Calculated properties

- HZO [P2₁/m], (0 1 0) slab, 5.4 Å slab: PBE0@PBE computed direct gap Eg,dir 5.471 eV
- InAlP₂ [Pmn2₁], (1 0 0) slab, 6.0 Å slab: DFT (PBE) electron affinity (EA) 4.21 eV